ordered GaSe0.25S0.75 (P3m1), +2.4% isotropic strain within the (0001) plane by PBE+D3(BJ) -> unit-cell edge length a 3.737 Å, c lattice constant 15.36 Å, ρ 4.057 g/cc, mean nearest-neighbour distance 2.410 Å, shortest S–neighbor distance in the first coordination shell 2.391 Å, maximum distance from S to its first-shell neighbors 2.394 Å
lanthanum gallium oxide (Imma), -2.4% isotropic strain within the (010) plane by DFT-PBEsol -> unit-cell edge length a 5.338 Å, lattice constant b 7.933 Å, c lattice constant 5.404 Å, ρ 7.448 g/cc, mean nearest-neighbour distance 2.032 Å, shortest Ga–neighbor distance in the first coordination shell 1.928 Å; vs experiment: unstrained LaGaO3 (perovskite, Pnma): density 7.208 g/cm³ (from unit-cell volume)
ordered W0.5Mo1.5N (Imm2), +3% isotropic strain within the (001) plane by DFT-PBEsol -> unit-cell edge length a 4.306 Å, lattice constant b 4.334 Å, c lattice constant 7.763 Å, ρ 11.45 g/cc, mean nearest-neighbour distance 2.060 Å, shortest W–neighbor distance in the first coordination shell 2.051 Å
Ti3Nb3Al2C4 (P3m1), +1% biaxial strain in the (0001) plane by DFT-PBEsol -> unit-cell edge length a 3.107 Å, c lattice constant 18.52 Å, ρ 5.626 g/cc, mean nearest-neighbour distance 2.258 Å, shortest Nb–neighbor distance in the first coordination shell 2.141 Å, maximum distance from Nb to its first-shell neighbors 2.147 Å
Ag6InSn (Pmm2), +0.5% isotropic strain within the (100) plane by DFT-r2SCAN -> unit-cell edge length a 3.004 Å, lattice constant b 9.540 Å, c lattice constant 5.381 Å, ρ 9.482 g/cc, mean nearest-neighbour distance 2.908 Å, shortest Ag–neighbor distance in the first coordination shell 2.865 Å
Zr3TiN2 (Pm), +1.2% biaxial strain in the (010) plane by DFT-PBEsol -> unit-cell edge length a 5.341 Å, lattice constant b 3.192 Å, c lattice constant 10.61 Å, ρ 6.419 g/cc, mean nearest-neighbour distance 2.186 Å, shortest Ti–neighbor distance in the first coordination shell 2.090 Å
ordered Cd0.75Hg0.25S0.25Te0.75 (R3m) by DFT (LDA) -> unit-cell edge length a 8.840 Å, c lattice constant 10.76 Å, ρ 6.516 g/cc, mean nearest-neighbour distance 2.621 Å
Al3C3Sc (P63/mmc) by DFT-r2SCAN -> unit-cell edge length a 3.346 Å, c lattice constant 16.72 Å, ρ 3.317 g/cc, mean nearest-neighbour distance 2.060 Å, shortest C–neighbor distance in the first coordination shell 1.932 Å, maximum distance from C to its first-shell neighbors 2.058 Å; vs experiment: a = 3.355, c = 16.776 Å
RbLaZr2O6 (Amm2) by DFT-PBE -> unit-cell edge length a 8.388 Å, lattice constant b 5.887 Å, c lattice constant 5.945 Å, ρ 5.688 g/cc, mean nearest-neighbour distance 2.204 Å, shortest Zr–neighbor distance in the first coordination shell 2.067 Å
Ga2MnTi (Cmmm) by DFT-PBEsol -> unit-cell edge length a 5.359 Å, lattice constant b 10.82 Å, c lattice constant 3.876 Å, ρ 7.162 g/cc, mean nearest-neighbour distance 2.637 Å
B6N5P (P-62m) by rev-vdW-DF2 -> unit-cell edge length a 4.569 Å, c lattice constant 6.642 Å, ρ 2.293 g/cc, mean nearest-neighbour distance 1.499 Å
SnSi3 (R3m), +1.5% uniaxial strain along [11-20] by DFT-PBEsol -> unit-cell edge length a 4.035 Å, c lattice constant 19.81 Å, ρ 3.584 g/cc, mean nearest-neighbour distance 2.412 Å, shortest Si–neighbor distance in the first coordination shell 2.343 Å, maximum distance from Si to its first-shell neighbors 2.595 Å